First-principles data

r²SCAN gives Ni0.67Mo0.19Cu0.14 amorphous alloy (remark: a learned potential made the glass) a density ρ of 9.434 g/cm3, an average atomic coordination of 12.275, an average bond length of 2.539 angstrom and an energy of formation of 0.145 eV/atom. r2SCAN+rVV10 gives amorphous boron lanthanum silicon oxynitride (La/(B+La+Si) = 0.36, Si/(B+La+Si) = 0.09, N/(N+O) = 0.23) (remark: a learned potential made the glass) a density ρ of 4.331 g/cm3, a Young's modulus of elasticity of 69.843 GPa, an average cation coordination of 4.723, an average bond length of 2.081 angstrom and an energy of formation of -2.673 eV/atom. r2SCAN+rVV10 gives a-Ti0.66Hf0.19Y0.15O1.93 (remark: a learned potential made the glass) a density ρ of 5.338 g/cm3, a Young's modulus of elasticity of 132.954 GPa, an average cation coordination of 6.103, an average bond length of 2.053 angstrom and an energy of formation of -3.485 eV/atom. r2SCAN+rVV10 gives a-Ge0.43Se0.32Sb0.25 (remark: a learned potential made the glass) a density ρ of 5.25 g/cm3.